Calculated properties

With TASK, we obtain for the lanthanum palladium arsenide La2PdAs2 [P63/mmc, #194] (P = 1.5 GPa) a density of states within about 0.2 eV of the Fermi level of 0.093 states/eV per atom.